DFT results

Calculations on Sc₂InHf₂N₅ [R3̄m, #166] (under 6 GPa pressure) with PBE yield an a-axis lattice constant of 3.202 Å, a lattice constant c of 42.65 Å, a crystallographic density Dx of 8.312 g/cc, an average distance from each atom to its closest neighbor of 2.245 Å, a shortest bond length from Hf to its first coordination sphere of 2.093 Å and a longest Hf–neighbour distance in the first coordination sphere of 2.322 Å.
Calculations on TaNb₃P₄ [C2, #5] (+1.5% uniaxial deformation along [100]) with r2SCAN yield an a-axis lattice constant of 4.786 Å, a cell parameter along the b axis of 11.35 Å, a lattice constant c of 4.715 Å, a crystallographic density Dx of 7.566 g/cc, an average distance from each atom to its closest neighbor of 2.536 Å and a shortest bond length from Nb to its first coordination sphere of 2.536 Å.
Calculations on ZrTi2SnTe8 [C2/m] (-2.25% uniaxial strain along [010]) with PBE+D3(BJ) yield an a-axis lattice constant of 12.71 Å, a cell parameter along the b axis of 7.638 Å, a lattice constant c of 9.243 Å, a crystallographic density Dx of 6.588 g/cc, an average distance from each atom to its closest neighbor of 2.792 Å and a shortest bond length from Sn to its first coordination sphere of 2.938 Å.
Calculations on Hf5C4N [R-3m] with r2SCAN yield an a-axis lattice constant of 3.265 Å, a lattice constant c of 39.89 Å, a crystallographic density Dx of 12.91 g/cc and an average distance from each atom to its closest neighbor of 2.279 Å.